{"formula": "am-In2O3", "case": "In atom (bonded to 6 O at 2.10 to 2.38 Å), defect-free, quenched sample 6", "xc": "r2SCAN meta-GGA", "remark": "such values missed their lab check, which had only other elements; a learned potential made the glass", "indium-115 quadrupolar coupling C_Q [MHz]": -223, "asymmetry parameter η of the electric field gradient tensor": 0.88}
{"formula": "In-Ga-Zn oxide (amorphous, 5:1:6 metal atomic ratio)", "case": "In atom (bonded to 5 O; 2.76 Å from the defect) at an O vacancy holding two H (charge +2; as one H on metal and a hydroxyl; the missing O was bonded to 1 In and 2 Zn; nearest metals Zn at 1.9 Å, Zn at 2.0 Å, In at 2.2 Å, Zn at 2.7 Å and Zn at 3.1 Å)", "xc": "r2SCAN meta-GGA", "remark": "such values missed their lab check, which had only other elements; a learned potential made the glass", "indium-115 quadrupolar coupling C_Q [MHz]": -171, "asymmetry parameter η of the electric field gradient tensor": 0.54}
{"formula": "indium gallium oxide (amorphous, 3 In per 1 Ga)", "case": "In atom (bonded to 6 O; to 7 O without the defect; 2.42 Å from the defect) at an O vacancy (charge 0; the missing O was bonded to 4 In; nearest metals In at 1.8 Å, In at 2.0 Å, In at 2.4 Å, In at 2.6 Å and In at 3.3 Å)", "xc": "LAK on r²SCAN geometries", "remark": "such values missed their lab check, which had only other elements; a learned potential made the glass; it may ionize in a larger cell", "indium-115 quadrupolar coupling C_Q [MHz]": -181}
{"formula": "indium zinc oxide (amorphous, 2 In per 1 Zn)", "case": "In atom (bonded to 5 O; 3.04 Å from the defect) at interstitial H (charge +1; as a hydroxyl; nearest metals In at 2.6 Å, In at 2.7 Å, In at 3.0 Å, In at 3.1 Å and In at 3.1 Å)", "xc": "r2SCAN meta-GGA", "remark": "such values missed their lab check, which had only other elements; a learned potential made the glass; includes a lasting rearrangement of the glass", "indium-115 quadrupolar coupling C_Q [MHz]": 175, "asymmetry parameter η of the electric field gradient tensor": 0.45}
{"formula": "indium zinc oxide (amorphous, 1 In per 1 Zn)", "case": "In atom (bonded to 5 O and 1 H; to 6 O without the defect; 2.08 Å from the defect) at an O vacancy holding two H (charge 0; as two H on metals; the missing O was bonded to 2 In and 2 Zn; nearest metals Zn at 2.0 Å, In at 2.1 Å, Zn at 2.5 Å, In at 2.7 Å and In at 3.4 Å)", "xc": "LAK on r²SCAN geometries", "remark": "such values missed their lab check, which had only other elements; a learned potential made the glass; the structure isn't a minimum in HSE06", "indium-115 quadrupolar coupling C_Q [MHz]": 211}
{"formula": "indium gallium oxide (amorphous, 1 In per 2 Ga)", "case": "In atom (bonded to 6 O; 2.79 Å from the defect) at interstitial H (charge +1; as a hydroxyl; nearest metals Ga at 2.3 Å, Ga at 2.5 Å, Ga at 2.6 Å, In at 2.8 Å and In at 2.9 Å)", "xc": "r2SCAN meta-GGA", "remark": "such values missed their lab check, which had only other elements; a learned potential made the glass", "indium-115 quadrupolar coupling C_Q [MHz]": -126, "asymmetry parameter η of the electric field gradient tensor": 0.59}
{"formula": "amorphous In-Ga-Zn oxide (In:Ga:Zn = 4:1:1)", "case": "In atom (bonded to 6 O at 2.10 to 2.20 Å), defect-free, quenched sample 5", "xc": "r2SCAN meta-GGA", "remark": "such values missed their lab check, which had only other elements; a learned potential made the glass", "indium-115 quadrupolar coupling C_Q [MHz]": 114, "asymmetry parameter η of the electric field gradient tensor": 0.49}
{"formula": "indium zinc oxide (amorphous, 5 In per 1 Zn)", "case": "In atom (bonded to 5 O; 2.81 Å from the defect) at interstitial H (charge -1; as H on metal; nearest metals In at 1.8 Å, Zn at 1.9 Å, In at 2.8 Å, Zn at 2.9 Å and In at 2.9 Å)", "xc": "r2SCAN meta-GGA", "remark": "such values missed their lab check, which had only other elements; a learned potential made the glass; usually not the lowest form at this charge", "indium-115 quadrupolar coupling C_Q [MHz]": 103, "asymmetry parameter η of the electric field gradient tensor": 0.35}
{"formula": "amorphous In-Ga-Zn oxide (In:Ga:Zn = 3:1:1)", "case": "In atom (bonded to 6 O at 2.08 to 2.65 Å), defect-free, quenched sample 6", "xc": "r2SCAN meta-GGA", "remark": "such values missed their lab check, which had only other elements; a learned potential made the glass", "indium-115 quadrupolar coupling C_Q [MHz]": -252, "asymmetry parameter η of the electric field gradient tensor": 0.73}
{"formula": "amorphous In-Ga-Zn oxide (In:Ga:Zn = 2:1:2)", "case": "In atom (bonded to 6 O at 2.10 to 2.33 Å), defect-free, quenched sample 6", "xc": "r2SCAN meta-GGA", "remark": "such values missed their lab check, which had only other elements; a learned potential made the glass", "indium-115 quadrupolar coupling C_Q [MHz]": 216, "asymmetry parameter η of the electric field gradient tensor": 0.15}
{"formula": "amorphous In-Ga oxide (In:Ga = 1:1)", "case": "In atom (bonded to 6 O; 3.84 Å from the defect) at an O vacancy holding one H (charge -1; as H on metal; the missing O was bonded to 2 In and 1 Ga; nearest metals Ga at 1.9 Å, In at 2.3 Å, In at 2.5 Å, In at 3.6 Å and Ga at 3.7 Å)", "xc": "r2SCAN meta-GGA", "remark": "such values missed their lab check, which had only other elements; a learned potential made the glass; it may ionize in a larger cell; metals trap two of the electrons, and in HSE06 such forms are almost never as stable as charge +1", "indium-115 quadrupolar coupling C_Q [MHz]": -243, "asymmetry parameter η of the electric field gradient tensor": 0.77}
{"formula": "In-Ga-Zn oxide (amorphous, 4:2:3 metal atomic ratio)", "case": "In atom (bonded to 6 O; 3.81 Å from the defect) at interstitial H (charge -1; as H on metal; nearest metals Zn at 1.6 Å, In at 2.0 Å, Zn at 2.7 Å, Zn at 2.8 Å and Zn at 3.1 Å)", "xc": "LAK on r²SCAN geometries", "remark": "such values missed their lab check, which had only other elements; a learned potential made the glass; usually not the lowest form at this charge; includes a lasting rearrangement of the glass", "indium-115 quadrupolar coupling C_Q [MHz]": 115}